DFT results

[WC] hexagonal vanadium diboride, Cl replacing B, 1 of 16 replaced (remark: doubtful: it includes the strain energy of another functional's geometry): substitutional energy = 8.48 eV